Computed values

Compound & Space group & Theory & Number of electrons in occupied 1s states per H atom & Centre of gravity of the occupied H 1s states with respect to the top of the valence band [eV] \\
\hline
CoV2O6·4H2O & #15 & r²SCAN+U & 0.4 & -7.35 \\